Simulation summary

According to r²SCAN, orthorhombic ScCuOS (P222_1, No. 17) has a calculated band gap of 1.63 eV. At the r²SCAN level, orthorhombic Ga2Pt5 (Pnma, No. 62) shows a calculated band gap of 0.00 eV. At the HSE06 level, α-sodium aluminum dioxide (R-3m, No. 166) shows a calculated band gap of 6.86 eV. At the HSE06 level, SrSbO2Cl (Cmcm) shows a calculated band gap of 4.21 eV. At the HSE06 level, monoclinic Ga2BaAs2 (P2/m, No. 10) shows a calculated band gap of 0.53 eV. At the HSE06 level, C12H8Br2GeN2 (C2/c) shows a calculated band gap of 2.25 eV. According to r²SCAN, monoclinic Cs3CmF6 (P2_1/c, No. 14) has a calculated band gap of 4.15 eV. At the HSE06 level, triclinic MgCd3Se4O12 (P-1, No. 2) shows a calculated band gap of 5.33 eV. According to HSE06, monoclinic SrCm2F8 (C2/m, No. 12) has a calculated band gap of 7.01 eV. At the r2SCAN+rVV10 level, monoclinic CuTlNaI3 (P2_1/m, No. 11) shows a calculated band gap of 2.53 eV. At the HSE06 level, cubic ReLuBa2O6 (Fm-3m, No. 225) shows a calculated band gap of 0.77 eV. At the r²SCAN level, monoclinic PtPdF6 (P2_1/c, No. 14) shows a calculated band gap of 1.46 eV. According to HSE06, orthorhombic FeP3O9 (ferric metaphosphate) (P2_12_12_1, No. 19) has a calculated band gap of 4.42 eV. At the HSE06 level, monoclinic C17H17N3O (P2_1, No. 4) shows a calculated band gap of 4.49 eV. According to r²SCAN, orthorhombic V11Ge8 (Pnma, No. 62) has a calculated band gap of 0.00 eV. In the lab, it shows a band gap of 0 eV (metallic, no gap). According to r2SCAN+U, Li2CuF4 (P4122) has a calculated band gap of 3.24 eV.